Relaxed structures from a DFT study of the reaction H2* + Cl* → HCl* + H* on Si-terminated C54-TiSi2(111) precovered with 10.3 Cl per nm²

They can include metastable forms and reference structures, such as a clean host or a free molecule. Learned potentials proposed many of the starting structures, and made any amorphous part.

A slab (Cl14Si48Ti24), relaxed in rev-vdW-DF2 with the first 30 atoms held:
86
Lattice="11.8869 0 0 -3.2621 11.4608 0 0 0 22.5" pbc="T T F"
Si 0.07 2.651 6
Si 6.014 2.651 6
Si 2.945 6.471 6
Si 8.889 6.471 6
Si -0.123 10.292 6
Si 5.82 10.292 6
Si 3.042 1.896 6.934
Si 8.986 1.896 6.934
Si -0.026 5.716 6.934
Si 5.917 5.716 6.934
Si 2.849 9.536 6.934
Si 8.792 9.536 6.934
Ti 5.072 0.384 7.256
Ti 11.016 0.384 7.256
Ti 2.004 4.204 7.256
Ti 7.947 4.204 7.256
Ti -1.065 8.024 7.256
Ti 4.879 8.024 7.256
Ti -0.968 3.448 8.19
Ti 4.975 3.448 8.19
Ti 1.907 7.269 8.19
Ti 7.85 7.269 8.19
Ti -1.162 11.089 8.19
Ti 4.782 11.089 8.19
Si 1.062 1.936 8.512
Si 7.005 1.936 8.512
Si 3.937 5.757 8.512
Si 9.88 5.757 8.512
Si 0.868 9.577 8.512
Si 6.812 9.577 8.512
Si 4.025 1.199 9.419
Si 0.944 5.02 9.449
Si 6.883 5.027 9.408
Si 3.799 8.823 9.416
Si -2.142 8.855 9.43
Si 9.91 1.213 9.459
Si 2.951 3.447 9.706
Si 8.832 3.501 9.729
Si -0.16 7.263 9.693
Si 5.782 7.26 9.661
Si 2.695 11.083 9.676
Si 8.636 11.123 9.686
Si 5.668 10.295 10.541
Si 5.952 2.698 10.574
Si 2.879 6.476 10.637
Si -0.182 10.333 10.636
Si 0.076 2.747 10.72
Si 8.836 6.583 10.775
Ti 2.045 1.169 11.018
Ti 4.896 4.97 11.013
Ti 1.771 8.728 10.956
Ti 7.706 8.866 11.021
Ti -1.078 5.039 11.075
Ti 7.943 1.113 11.186
Ti 4.981 0.322 11.926
Ti 1.986 4.147 11.937
Ti 4.71 7.927 11.874
Ti -1.094 8.134 11.892
Ti 10.778 0.256 11.993
Si 0.917 6.369 12.037
Si -2.219 10.347 12.039
Si 9.958 2.738 12.07
Ti 7.887 4.175 12.093
Si 6.773 6.525 12.072
Si 3.643 10.178 12.074
Si 4.042 2.669 12.176
Si 0.994 1.554 13.14
Si 6.266 2.378 13.117
Si 6.283 9.44 13.14
Si 3.664 5.481 13.323
Si -0.367 11.259 13.272
Cl 8.787 0.276 13.434
Cl 0.924 8.187 13.364
Si -1.356 5.751 13.451
Cl 7.288 5.618 14.047
Cl 9.623 7.701 14.023
Cl 2.675 10.693 14.041
Cl 3.799 7.511 14.138
Cl 9.414 3.186 14.201
Cl 1.251 3.296 14.292
Cl 11.636 0.449 14.49
Cl 6.434 2.202 15.216
Cl 4.204 4.625 15.161
Cl 6.66 9.185 15.185
Cl -0.449 5.636 15.341
Cl -0.346 11.373 15.383
